First-principles data

We ran DFT-PBEsol on TiTaWCo9 [P4mm] and found that its average volume per atom is 11.2 Å^3/atom.
When Si2CO6 [C2] is calculated with DFT-PBE, the computed electronic band gap is 6.10 eV.
When Li₂CdSiO₄ [C2/m, no. 12] ((001) plane strained biaxially by -1.2%) is calculated with DFT-PBEsol, the harmonic average of the effective mass of holes over crystal directions is 1.237 m_0, the E(ε) − E(0) is 2.369 meV atom⁻¹ and the average in-plane normal stress (+ tensile, − compressive) is -2.937 GPa.
We ran GFN1-xTB (tight binding) on SiGe [R3̄m, no. 166] ((0001) plane strained biaxially by -1%) and found that its E(ε) − E(0) is 2.393 meV atom⁻¹ and its average in-plane normal stress (+ tensile, − compressive) is -1.614 GPa.
We ran DFT (LDA) on NbSnS2Se2 [P2/m] (-1.6% biaxial strain in the (100) plane) (remark: doubtful) and found that its E(ε) − E(0) is 3.705 meV atom⁻¹.
When wurtzite AlSb ((0001) plane strained biaxially by +1.2%) is calculated with HSE06@PBE, the computed electronic band gap is 1.33 eV. As measured, unstrained AlSb (F-43m) has a band gap of 1.62 eV (300 K).
We ran DFT (LDA) on Ag₂AlSn [P6̄m2, no. 187] and found that its average volume per atom is 19.8 Å^3/atom.
We ran DFT-PBE on Sn₃N₄ [P31c, no. 159] and found that its computed E_g^dir is 0.167 eV. As measured, Sn3N4 (γ, spinel, Fd-3m) has a band gap of 1.55 eV.